At the transition-state theory on optB88-vdW//r²SCAN+rVV10 level, the reaction OH* + EtSH → SEt* + H2O (EtSH = ethanethiol) on methylated a-SiO₂ (SiOCH model) with 2.8 Si-CH₃ and 1.4 OH per nm² (cell footprint 1.45 nm², gas pressure set to 10 Pa) (remark: r2SCAN+rVV10 missed its lab check on sticking probabilities; one patch of a glass that a learned potential made; the slab may have a lower form; with estimated vibrations) shows an Arrhenius E_a of the reaction from the adsorbed state at 250 °C of 1.68 eV, a decadic logarithm of the rate coefficient in s⁻¹ for reaction out of the adsorbed state at 250 °C of -4.7, a log10(k_rev/s⁻¹) at 250 °C of 3.4 and a log10 of the reaction probability at 250 °C of -14.4.

According to transition-state theory on optB88-vdW//r²SCAN+rVV10, the reaction O-H* + AsH3 → O-AsH2* + H2 on amorphous HfO₂ with 6.7 OH per 100 Å² of surface (cell footprint 1.19 nm², gas pressure set to 10 Pa) (remark: r2SCAN+rVV10 missed its lab check on sticking probabilities; a lower path may exist; one patch of a glass that a learned potential made; with estimated vibrations) has an Arrhenius E_a of the reaction from the adsorbed state at 250 °C of 2.21 eV, a decadic logarithm of the rate coefficient in s⁻¹ for reaction out of the adsorbed state at 250 °C of -9.6, a log10(k_rev/s⁻¹) at 250 °C of -0.6 and a log10 of the reaction probability at 250 °C of -20.2.

At the transition-state theory on r²SCAN+rVV10 level, the reaction Mo(NtBu)2(NMe2)2 → Mo(NtBu)2(NMe2)* + NMe2* (Mo(NtBu)2(NMe2)2 = bis(tert-butylimido)bis(dimethylamido)molybdenum) at a full inhibitor layer of trimethoxy(propyl)silane (bound by Si(nPr)(OMe)3 → SiC5H13O2* + CH2O* + ½ H2; 2.0 per nm²), less one molecule per cell, on bare W(110) surface (cell footprint 1.48 nm², gas pressure set to 10 Pa) (remark: not checked against measurements; a higher saddle may lie on the way; an unconfirmed saddle; the reference layer relaxed to a lower form; with estimated vibrations) shows an Arrhenius E_a of the reaction from the adsorbed state at 250 °C of 0.51 eV, a log10 of the pre-exponential factor for the reaction from the adsorbed state in s⁻¹ at 250 °C of 13.1, a decadic logarithm of the rate coefficient in s⁻¹ for reaction out of the adsorbed state at 250 °C of 8.2, a log10(k_rev/s⁻¹) at 250 °C of 8.2 and a log10 of the forward rate per site in s⁻¹ at 250 °C, ignoring the reverse reaction of 4.1.

According to transition-state theory on optB88-vdW//r²SCAN+rVV10, the reaction N-H* + Hf(OtBu)4 → N-Hf(OtBu)3* + tBuOH (Hf(OtBu)4 = tetrakis(tert-butoxo)hafnium) at a full inhibitor layer of acetic acid (bound by AcOH + NH2* → C2H3O2* + NH3; 4.3 per nm²), less one molecule per cell, on amorphous Si₃N₄ film surface with NH₂ and NH site densities of 4.3 and 4.3 nm⁻², respectively (cell footprint 1.16 nm², gas pressure set to 10 Pa) (remark: not checked against measurements; crowded by its periodic images; its edge-sharing tetrahedra may be unusually reactive; one patch of a glass that a learned potential made; the slab has a lower form; with estimated vibrations) has an Arrhenius E_a of the reaction from the adsorbed state at 250 °C of 2.20 eV and a decadic logarithm of the rate coefficient in s⁻¹ for reaction out of the adsorbed state at 250 °C of -8.1.

According to transition-state theory on rev-vdW-DF2//r²SCAN+rVV10, the reaction HfCp(NMe2)3 → C11H22HfN3* + H* (by C-H scission; HfCp(NMe2)3 = (cyclopentadienyl)tris(dimethylamido)hafnium) at a full inhibitor layer of butanal (bound by butanal → C4H7O* + ½ H2; 3.8 per nm²), less one molecule per cell, on bare Ru(0001) surface (cell footprint 1.57 nm², gas pressure set to 10 Pa) (remark: not checked against measurements; with estimated vibrations) has an Arrhenius E_a of the reaction from the adsorbed state at 250 °C of 0.27 eV, a decadic logarithm of the rate coefficient in s⁻¹ for reaction out of the adsorbed state at 250 °C of 5.7, a log10(k_rev/s⁻¹) at 250 °C of 8.6 and a log10 of the reaction probability at 250 °C of -7.3.